Calculated properties

r2SCAN on r2SCAN+rVV10 geometries run on vacuum-separated ZrO2 (112) slab containing 8 cation planes and constructed from the tetragonal structure (space group P42/nmc), O exchanged for NH on both surfaces at 1 per 37 Å² each, indexed to lattice parameters 3.6, 3.6 and 5.2 Å (remark: not checked against measurements; it may have no barrier to the lower form; sensitive to the arrangement of H; only metastable) finished: absolute vacuum-level difference between the two surfaces = 0.01 eV